Calculated properties

ZrRhCuSi2 [I-4m2] / HSE06 / electronic density of states near the Fermi level (within about 0.4 eV): 0.346 states/eV per atom
BaNiO2 [Cmcm], (100) surface, 11.3 Å film / r2SCAN+rVV10 / surface energy γ: 1.42 J/m2
Cu2SiS3 [Imm2] / r2SCAN / bulk elastic modulus: 89 GPa
(100)-oriented ScRu2P2 surface [I4/mmm], 7.9 Å thick / PBEsol / surface energy γ: 2.17 J/m2
La2Ir4ZnGe3 [P-4m2], neutral vacancy on the lanthanum sublattice (V_La), 30-atom simulation cell, with respect to the elemental phases / vdW-DF-C09 (remark: doubtful: it includes the strain energy of another functional's geometry) / E_form: 5.23 eV
HfTaAg [P4/nmm], (100) surface, 13.5 Å film / r2SCAN / work function: 3.73 eV
Hf5ZrRu6 [Cmmm], neutral zirconium on the hafnium site (Zr_Hf) (site 3 of 3), 36-atom simulation cell, with respect to the elemental phases / PBEsol / E_form: 0.25 eV
CsZn4As3 [P4/mmm], neutral vacancy on the arsenic sublattice (V_As) (4-fold site), 32-atom simulation cell, with respect to the elemental phases / MACE-MPA-0 (machine-learned potential) / E_form: 1.48 eV
Rb2ThCl2I4 [C2/m], neutral vacancy on the iodine sublattice (V_I), 36-atom simulation cell, with respect to the elemental phases / PBEsol / E_form: 3.36 eV
CaPd12Sn3 [P4/mmm], gallium replacing tin (Ga_Sn) (site 2 of 2), site fraction 1/6 / r2SCAN / substitution energy: 0.26 eV
TiCuAl [Amm2], lithium replacing copper (Li_Cu) (site 2 of 3), site fraction 1/12 / r2SCAN+rVV10 / electronic density of states near the Fermi level (within about 0.4 eV): 0.514 states/eV per atom / DOS spin polarization near E_F: -1.61 % / net spin magnetic moment per cell: 15.88 Bohr magnetons / highest spin moment of any atom: 1.199 Bohr magnetons
AgAuAl2O4 [C2/m] / r2SCAN / mean bond length at the Ag site for 2-fold coordination: 2.141 Å / mean bond length at the Au site for 2-fold coordination: 2.086 Å
(110)-oriented TiMoC surface [I4_1md], 7.5 Å thick / HSE06 (remark: doubtful: it includes the strain energy of another functional's geometry) / surface energy γ: 3.01 J/m2
NbW2Si6 [I4/mmm] / PBEsol / elastic stiffness coefficient c33: 506.3 GPa / elastic stiffness coefficient c44: 208.0 GPa / ν (Hill average): 0.180 / polycrystalline longitudinal sound velocity: 7.293 km/s / speed of sound (shear waves, polycrystal): 4.557 km/s / θ_D^el: 624.6 K
HfNbSn2S8 [P3m1], bismuth replacing tin (Bi_Sn) (site 2 of 2), site fraction 1/6 / rVV10 / substitution energy: 1.20 eV
AlB2-type MgB2, zinc replacing magnesium (Zn_Mg), site fraction 1/24 / HSE06 / electronic density of states near the Fermi level (within about 0.4 eV): 0.171 states/eV per atom
HfZr3In4N8 [I4mm] / r2SCAN / atomic volume: 12.4 A^3/atom
(001)-oriented PbTe2 surface [Pa-3], 3.8 Å thick / r2SCAN (remark: doubtful) / work function: 4.08 eV
La3Ir, (100) surface slab, roughly 11 Å in thickness, outermost La sites occupied by Y / HSE06 / computed electronic band gap: 0.00 eV
MgPtNiAl [F-43m] / SevenNet-0 (machine-learned potential) / atomic volume: 14.1 A^3/atom
(010)-oriented La2Ni2Ga surface [C2/c], 11.0 Å thick / r2SCAN / work function: 2.96 eV
AlB2-type CrB2 [P6/mmm] / PBEsol+DMFT / largest local d moment surviving at long times in the paramagnet: 0.820 Bohr magnetons / largest instantaneous d-electron local moment: 2.036 Bohr magnetons / m*/m_band: 2.019
MgHgS2 [R-3m], neutral sulfur self-interstitial (S_i), calculated in a cell of 28 atoms / HSE06 / computed maximum gap around the Fermi energy: 2.081 eV / computed energy gap between occupied and unoccupied states: 2.081 eV
chalcopyrite CdSiAs2, selenium replacing cadmium (Se_Cd), site fraction 1/10 / DD-PBE0 / computed maximum gap around the Fermi energy: 1.162 eV / computed energy gap between occupied and unoccupied states: 1.162 eV [lab value: undoped CdSiAs2 (chalcopyrite, I-42d): band gap 1.51 eV]
(100)-oriented CsClF2 surface [C2/m], 12.5 Å thick / HISS+SOC / computed minimum vertical band gap: 6.705 eV
W2MoS5Te [P3m1], As substituting for S (site 2 of 5), 1 in 20 / LDA (remark: doubtful: it includes the strain energy of another functional's geometry) / substitution energy: 1.92 eV
BaSrTe2 [P4/mmm], neutral vacancy on the barium sublattice (V_Ba), calculated in a cell of 32 atoms / r2SCAN (remark: doubtful: the moment doesn't fit the electron count, so bands are partly filled on this k-mesh) / net spin magnetic moment per cell: 1.781 Bohr magnetons / highest spin moment of any atom: 0.138 Bohr magnetons
W4C3 [R-3m] / PBEsol (remark: without LO-TO splitting) / highest Γ-point phonon frequency: 699 cm⁻¹
Hf2TaSe6 [R-3], nanosheet, 1 layer thick / r2SCAN+D3(BJ) (remark: doubtful) / electronic density of states near the Fermi level (within about 0.2 eV): 0.428 states/eV per atom
LaCr4Cu3O12 [Im-3], nitrogen replacing oxygen (N_O), site fraction 1/24 / PBEsol / electronic density of states near the Fermi level (within about 0.4 eV): 0.441 states/eV per atom / DOS spin polarization near E_F: 58.37 % / net spin magnetic moment per cell: 11.15 Bohr magnetons / highest spin moment of any atom: 1.748 Bohr magnetons
TiCoNi4Al4 [Cm] / r2SCAN / electronic density of states near the Fermi level (within about 0.2 eV): 0.456 states/eV per atom
(11-20)-oriented CoCu2Al surface [R3m], 7.8 Å thick / PBEsol / work function: 4.30 eV